wurtzite ZnO with Mg on 4.17% of the cation sites, stress-free, one quasi-random Zn46Mg2O48 cell, uniform polarization reversal through the layered hexagonal structure / HSE06 on r²SCAN+rVV10 geometries / calculated VBM–CBM gap (at the transition state): 2.79 eV
CaSnO3 perovskite, orthorhombic Pnma, zero stress / r²SCAN+rVV10 (remark: not checked against measurements) / shortest pseudocubic lattice constant: 3.936 Å / middle pseudocubic lattice constant: 3.949 Å / longest pseudocubic lattice constant: 3.949 Å / cell volume divided by the number of formula units: 61.37 Å^3 / maximum displacement d_max from ideal sites: 0.62 angstrom
amorphous In-Ga-Zn oxide (In:Ga:Zn = 4:2:3), In atom (bonded to 6 O; 3.14 Å from the defect) at an O vacancy (charge 0; the missing O was bonded to 4 In; nearest metals In at 2.2 Å, In at 2.2 Å, In at 2.4 Å, In at 2.4 Å and In at 3.1 Å) / HSE06 on r²SCAN geometries (remark: such values missed their lab check, which had only other elements; a learned potential made the glass) / nuclear quadrupole interaction constant C_Q(¹¹⁵In): 178 MHz
bare RuAl(110) following iodine adsorption, 8.0 × 10¹⁴ cm⁻² I added, removal of one surface atom as RuI4(g), 1.00 nm² surface cell / RPBE//r²SCAN+rVV10 (remark: not checked against measurements; an upper bound; r2SCAN+rVV10's magnetism here may be an artefact) / minimum removal energy over the sites sampled, any ligands coming from the surface: 2.34 eV
β-Si3N4, P at the Si position adjacent to C at the N position, charge -1, spin 1/2, on the N site with 3 Si at a mean 1.74 Å, about Cs symmetry, nucleus: Si with 4 N at 1.68 to 1.74 Å, 3.0 Å from the atom with the most spin, mean of 2 alike / r²SCAN on HSE06 geometries (remark: this charge is never the stable one) / local spin population from Voronoi analysis: 0.045 electrons
a-InGaZnO (In:Ga:Zn = 1:2:1), 12 O atoms (those within 4 Å of the defect) at an O vacancy (charge 0; the missing O was bonded to 1 In, 2 Ga and 1 Zn; nearest metals Ga at 1.6 Å, In at 1.6 Å, Zn at 1.9 Å, Ga at 3.2 Å and Ga at 3.2 Å) / r2SCAN meta-GGA (remark: not checked against measurements; a learned potential made the glass; includes a lasting rearrangement of the glass) / average initial-state O 1s core-level binding energy shift relative to the same atoms in the defect-free structure: -0.01 eV
dissociative electron capture by gaseous FeO(OH) to give Fe(OH) + O⁻ / r²SCAN-D4//ωB97X-D3(BJ) (remark: not checked against measurements; a ground state's spin is unsure) / thermochemical threshold at 0 K: 3.50 eV
(0001) surface of fluorinated α-Al2O3, 10.2 F atoms/nm², reaction AlI* + F* + HI(g) → AlI2* + HF(g) at a top Al atom (originally bonded to 3 F and 3 O), rebuilt surface, 1.37 nm² simulation cell / RPBE//r²SCAN+rVV10 (remark: not checked against measurements; a state may be metastable; the starting site has a lower form; the surface has many rebuilt forms, and lower ones may exist) / reaction energy ΔE for taking up the ligand: 0.45 eV
gas-phase reaction Al(CH3CH(CH2)CH3)2(iPr-amd) → Al(CH3CH(CH2)CH3)2 + iPr-amd, iPr-amd: N,N'-diisopropylacetamidinate / rev-vdW-DF2//PBE0-D3(BJ) (remark: not checked against measurements) / reaction enthalpy at 298 K: 481.2 kJ/mol
single gas-phase pair of neutral H and N atoms, lowest-energy electronic solution found, vs. two non-interacting atoms / scalar-relativistic CCSD(T) (remark: not checked against measurements) / interatomic potential energy U(r) at r = 0.25 Å: 140.6 eV / interatomic potential energy U(r) at r = 0.3 Å: 95.03 eV / interatomic potential energy U(r) at r = 0.35 Å: 64.86 eV / interatomic potential energy U(r) at r = 0.4 Å: 44.27 eV / interatomic potential energy U(r) at r = 0.45 Å: 29.97 eV / interatomic potential energy U(r) at r = 0.5 Å: 19.90 eV
freestanding HfO2 membrane with (110) faces and 8 cation layers, derived from the polar oIII polymorph (Pca2_1), polar axis: c, surface substitution: one O by 2 F, substitutions per face: 3, cell area: 36 Å² / PBEsol on r²SCAN+rVV10 geometries (remark: not checked against measurements) / bulk energy difference ΔE, parent phase minus monoclinic (P21/c) phase: 60.0 meV per cation
methylated a-SiO2 (SiOCH model) with 2.8 Si-CH3 and 1.4 OH per nm², inhibitor layer of butylphosphonic acid (bound by BuPO3H2 + OH* → PC4H10O3* + H2O), 1.45 nm² supercell / HSE06-D3(BJ)//r²SCAN+rVV10 (remark: r2SCAN+rVV10 missed its lab check on layers' densities and losses; another form might fill its gaps; one patch of a glass that a learned potential made; the slab may have a lower form) / coverage-dependent reaction energy per added molecule (0 to 0.7 molecules per nm²): -0.67 eV / coverage-dependent reaction energy per added molecule (0.7 to 1.4 molecules per nm²): 0.26 eV
Co(PF2) adsorbed on Al/Co-terminated CoAl(110) / rev-vdW-DF2 / shortest bond from adsorbate Co to surface Co: 2.29 angstrom / d_min(Co–Al), adsorbate Co to surface Al: 2.33 angstrom / d_min(P–Co), adsorbate P to surface Co: 2.10 angstrom / d_min(P–Al), adsorbate P to surface Al: 2.71 angstrom / internal Co-F bond length of the adsorbate: 2.14 angstrom / maximum F–P bond distance in the adsorbate: 1.73 angstrom
amorphous HfSiO4, reaction Si-O + H2O → Si-OH + H-O of one molecule with one Si-O bond, at one 1.61 Å bond picked as typical, with the attacked Si bonded to 4 O, and the leaving O to 1 Si and 2 Hf at angles of 96° and 159° to the bond / transition-state theory on r²SCAN+rVV10 (remark: not checked against measurements; a learned potential made the glass; other bonds change too; the search is unsure in glasses with a metal; rough, as the saddle's unstable mode wasn't resolved; the attacked bond doesn't fully break; no tunnelling or back reaction) / common logarithm of the rate per bond in s⁻¹ at sorption equilibrium with 1 bar of gas at 400 °C: -4.9 / common logarithm of the rate per bond in s⁻¹ at sorption equilibrium with 1 bar of gas at 900 °C: -0.9
N2 on Si-terminated NiSi2(111) / optB88-vdW//rev-vdW-DF2 (remark: the same calculation in rev-vdW-DF2 missed its lab check on binding energies) / harmonic free energy of adsorption at 10 Pa and 200 °C: 0.74 eV / harmonic free energy of adsorption at 10 Pa and 300 °C: 0.91 eV / harmonic free energy of adsorption at 10 Pa and 400 °C: 1.08 eV
gas-phase reaction Ga(NHtBu)3 → Ga(NH2)(NHtBu)2 + Me2C=CH2 / ωB97M(2)//PBE0-D3(BJ) (remark: not checked against measurements) / reaction enthalpy at 298 K: 64.9 kJ/mol
bare RuO2(110) / RPBE ΔSCF on r²SCAN+rVV10 geometries (remark: its calibration, in a metal, may not carry over) / bulk Ru 3d5/2 binding energy (interior line, referenced to the Fermi level, calibrated to one measured line): 280.77 eV
gaseous Si(allyl)Me3, name: (allyl)trimethylsilane / ωB97M-V//ωB97X-D3(BJ) / energy change of the cation on relaxation from the neutral geometry: -0.68 eV
gaseous hydrogen cyanide (HCN), C atom (bonded to H and N), free molecule / RPBE ΔSCF on r²SCAN+rVV10 geometries / C 1s core ionization energy (vacuum-level reference, calibrated using one measured peak): 293.36 eV / ΔEB(C 1s) relative to C bound to 4 H in CH4(g): 2.52 eV
gas-phase dissociation EtSH → CH3CHSH + H, parent molecule: ethanethiol / CCSD(T)//ωB97X-D3(BJ) (remark: not checked against measurements) / BDE at 0 K: 3.97 eV
nitrogen substituting for oxygen in amorphous Ga2O3, charge +1, as N bonded to an O, with O bonded to Ga at 1.85 Å, and N bonded to Ga at 1.93 Å, Ga at 1.98 Å, Ga at 2.05 Å / r2SCAN meta-GGA (remark: a learned potential made the glass) / O-N bond length: 1.511 angstrom / highest local vibrational mode frequency of the defect (harmonic, frozen host): 806 1/cm / net atomic charge of that O from Bader analysis: -0.81 e / net atomic charge of that N from Bader analysis: -0.98 e
oxygen vacancy near the a-HfO2/a-In3GaZn2O8 interface, at a depth of 2.8 Å in amorphous In3GaZn2O8 from interface 2, with 3 In and 1 Zn nearest neighbors / HSE06 hybrid DFT (remark: one site in one model; a metastable level; the glass itself may hold the carrier; this method missed its lab check) / trap energy ET − EV for the +1/0 transition, with respect to the a-In3GaZn2O8 valence band: 2.12 eV / EC − Et (+1/0, a-In3GaZn2O8): 0.15 eV / trap energy ET − EV for the +1/0 transition, with respect to the a-HfO2 valence band: 2.19 eV / EC − Et (+1/0, a-HfO2): 3.36 eV
NaCl-type Al0.75Sc0.25N with La substituting 8.33% of the cations, fully relaxed, single Al32Sc12La4N48 SQS / DFT (PBEsol) (remark: the same calculation in HSE06 missed its lab check) / calculated VBM–CBM gap (counting any defect levels): 1.15 eV
the gas-phase dissociation AgCl(PMe3)⁺ → Ag(PMe3) + Cl⁺ / ωB97M-V//ωB97X-D3(BJ) (remark: not checked against measurements) / E_diss at 0 K: 8.95 eV